## Ga(CH₅N)H₃(s) (CH₅N = CN in SMILES notation), molecular crystal, space group C2/c, Z = 4 in the primitive cell
r2SCAN-D4//rev-vdW-DF2 results
remark: the same calculation in rev-vdW-DF2 missed its lab check on differences between like compounds
static sublimation energy (no vibrations): 79.5 kJ/mol
sublimation enthalpy at 298 K: 74.3 kJ/mol
D4 dispersion part of the static sublimation energy: 23.6 kJ/mol

## solid W(NtBu)2(py)2Cl2, molecular crystal, space group Pna21, 4 formula units per primitive cell
r2SCAN-D4//rev-vdW-DF2 results
remark: the same calculation in rev-vdW-DF2 missed its lab check on differences between like compounds
static sublimation energy (no vibrations): 142.6 kJ/mol
sublimation enthalpy at 298 K (estimated as the static energy minus 2RT): 137.7 kJ/mol
D4 dispersion part of the static sublimation energy: 87.7 kJ/mol